{"compound": "am-Al2O3 with a surface OH concentration of 7.2 per nm²", "system": "O atom (bonded to C and Si; accepting an H bond from O) of intact adsorbed SiPh(OMe)3, adsorbate coverage of 0.45 per nm²", "method": "HSE06 ΔSCF on r2SCAN+rVV10 geometries", "remark": "its lab check passed, but had no case like this; one small patch, and a learned potential made the glass; the surface is metastable, as it has a lower form", "O 1s binding energy (referenced to the vacuum level of the adsorbate-free surface, calibrated to one measured line) [eV]": 538.21, "EB(O 1s) − EB(substrate O 1s) [eV]": 2.22}